Calculated properties

[r2SCAN+rVV10] LiZnN(110) [F-43m] on AlF3(10-14) [R-3c]: work of separation = 1.97 J/m², shortest distance across = 1.75 Å, interface dipole = -4.29 eV
[HSE06+SOC] Zn0.875Mg0.125S0.9375Te0.0625/AlP on AlP(110): hole barrier from the first layer into the second = -0.380 eV, calculated first layer's gap = 2.902 eV, calculated second layer's gap = 2.250 eV
[r2SCAN+rVV10] P4/mbm Hf3Si2(110) on Pna21 CdP2(100) (remark: this method failed a lab check: work of separation): work of separation = 3.10 J/m²
[r2SCAN+rVV10] Fm-3m Ag(111) on Pm-3m TbHg(111): work of separation = 1.98 J/m², shortest distance across = 2.71 Å, contact potential = 0.62 eV